Simulation summary

* Fe₄Al₃GaGe₄ (space group I4mm): HSE06 hybrid DFT formation energy 0.16 eV/atom